Simulation summary

## InAg₂TlCl₆ in #148
DFT-PBEsol results
hole mass (harmonic mean over directions): 2.362 m_e
shear modulus (Hill average): 6.99 GPa
Young's modulus (Hill average): 18.54 GPa
elastic constant C11: 37.25 GPa
elastic constant C12: 20.01 GPa
elastic constant C13: 10.17 GPa